DFT results

VHf2NbC4 in C2/m, (010) slab, film thickness 7.9 Å by DFT-HSE06 => calculated band gap 0.00 eV
Co3PtNi2, (001) film, thickness: approx. 10 Å by DFT-HSE06 => calculated band gap 0.00 eV